DFT results

AlTi in P4/mmm, (110) cleavage, L1_0 structure, cleaved between layers 1.41 Å apart into Al- and Ti-terminated surfaces / DFT-r2SCAN (remark: r2SCAN probably overstates the clean faces' magnetism) / maximum local magnetic moment at a rigid opening of 0.45 Å 0.59 Bohr magnetons / maximum local magnetic moment at a rigid opening of 0.6 Å 0.60 Bohr magnetons / maximum local magnetic moment at a rigid opening of 0.75 Å 0.60 Bohr magnetons / maximum local magnetic moment at a rigid opening of 0.8 Å 0.60 Bohr magnetons / maximum local magnetic moment at a rigid opening of 1.05 Å 0.60 Bohr magnetons / maximum local magnetic moment at a rigid opening of 1.4 Å 0.60 Bohr magnetons